With PET-OMAD-S (machine-learned potential), we obtain for Ta9Nb2 in C2/m an E_form of 0.0 eV/atom.
With PBEsol, we obtain for Mg2GeO4 in C2/m an E_form of -2.3 eV/atom.
Calculations on Cs2N2F in C2/m with r2SCAN+rVV10 yield an E_form of -1.3 eV/atom.
Calculations on WRh3 in I4/mmm with PBEsol yield an E_form of -0.3 eV/atom.
With PBEsol, we obtain for Pb3Se4 in Pbam (remark: doubtful: it relaxed to a cell whose proportions differ from the given one's by over 8%) an E_form of -0.3 eV/atom.
Calculations on Y4SeTe2 in R-3m with PBEsol yield an E_form of -1.3 eV/atom.
Calculations on HfZrB in P2/m with PBEsol yield an E_form of -0.5 eV/atom.
Calculations on C6H2Br4 in P21/c with HSE06+D3(BJ) (remark: doubtful: it includes the strain energy of another functional's geometry) yield an E_form of 0.0 eV/atom.
With PBEsol, we obtain for Ni3Tl2Se2 in R-3m an E_form of -0.2 eV/atom.
Calculations on Cs4K2SbP in P-6m2 with r2SCAN yield an E_form of -0.4 eV/atom.
Calculations on CoPtAgCu in Pmm2 with PBEsol yield an E_form of 0.2 eV/atom.
Calculations on Ca8Mg6AlCd in Cmmm with PBEsol yield an E_form of -0.1 eV/atom.
Calculations on CoNi3 in I4/mmm with MS-PBEl (remark: doubtful: it includes the strain energy of another functional's geometry) yield an E_form of 0.0 eV/atom.
Calculations on Ba3Li3CdAu4 in Cm with WC (remark: doubtful: it includes the strain energy of another functional's geometry) yield an E_form of -0.6 eV/atom.
Calculations on WSSe in P3m1 (ordered P3m1 structure with 20% unlike-atom pairs) with LDA (remark: doubtful: it includes the strain energy of another functional's geometry) yield an E_form of -0.8 eV/atom.
Calculations on Ga3Al2P4Sb in Imm2 with HSE06 yield an E_form of -0.5 eV/atom.
With r2SCAN, we obtain for LaHf in Pm-3m an E_form of 0.4 eV/atom.
With r2SCAN, we obtain for SrCaMg4Cu4 in P-1 (remark: doubtful: it includes the strain energy of another functional's geometry) an E_form of -0.1 eV/atom.
With MACE-MPA-0 (machine-learned potential), we obtain for NbW2S6 in Cm (remark: doubtful: it includes the strain energy of another functional's geometry) an E_form of -0.9 eV/atom.
Calculations on WZnAl2 in I-4m2 with PET-OMAD-S (machine-learned potential) yield an E_form of -0.1 eV/atom.
Calculations on La2TeS in R-3m with PBEsol yield an E_form of -1.9 eV/atom.
With HSE06+D3(BJ), we obtain for C16H4Cl4N4 in P-1 (remark: doubtful: it includes the strain energy of another functional's geometry) an E_form of 0.1 eV/atom.
Calculations on Mg6Pt2Ag in P-3m1 with r2SCAN yield an E_form of -0.5 eV/atom.
With PBEsol, we obtain for TiBi2FeO6 in R3 an E_form of -1.7 eV/atom.